With PBEsol+D3(BJ), we obtain for InAlGaN3 in Cm an alloy formation enthalpy from the Cm parent compounds InGa₂N₃ and InAl₂N₃ of -3.033 meV/atom.